compound	symmetry	system	theory	remark	result	expt.
Mo₂Fe	-	film with its surfaces parallel to the (001) planes, slab thickness ca. 13 Å, Miller indices {110} in the underlying cubic lattice, W substitution at the outermost Mo positions	optB86b-vdW	-	net moment 0.7 μB per atom	-
cubic titanium dihydride	-	W incorporated on the Ti sublattice, on 1 of 16 sublattice sites	r2SCAN	-	substitution energy 2.3 eV	-
ordered KCl₀.₆Br₀.₄	C2/m	(100) surface plane, 19.9 Å thick film	PBE	-	calculated smallest direct gap 3.817 eV	-
TiPtSi	Pnma	(001) surface plane, 11.0 Å thick film	LDA	doubtful: it includes the strain energy of another functional's geometry	surface energy 2.8 J/m²	-
rhombohedral potassium niobium oxide	R3m	neutral Nb vacancy, supercell of 35 atoms	LDA	-	calculated widest gap near the Fermi level 2.142 eV; calculated gap between filled and empty levels 0.000 eV	-
SbAsS₃	Pmn2₁	-	PBE+D3(BJ)	-	mean electron mass 0.40 electron masses	-
ordered Hf₀.₅Zr₀.₅Si	Pmn2₁	neutral Si vacancy (next to 4 Hf, 2 Si and 3 Zr), relative to the pure elements, supercell of 32 atoms	PBEsol	-	defect formation energy 3.0 eV	-
LaAgO₂	R3̄m	-	MACE-MPA-0 (machine-learned potential)	-	volume 20 Å³ per atom	-
defect chalcopyrite cadmium selenogallate	-	-	HSEsol	-	calculated band gap 2.1 eV	band gap = 2.43 eV (defect chalcopyrite, 298 K)
chalcopyrite AIS	-	Hg incorporated on the Ag sublattice, on 1 of 8 sublattice sites	revTPSS	doubtful: it includes the strain energy of another functional's geometry	substitution energy 0.6 eV	-
RuAl (ruthenium monoaluminide)	-	film with its surfaces parallel to the (110) planes, thickness ≈ 8 Å	PBE	-	work function 4.7 eV	-
In2Ga2As3N	Fmm2	-	PBEsol	-	mean distance from As to its 4 nearest neighbours 2.542 Å	-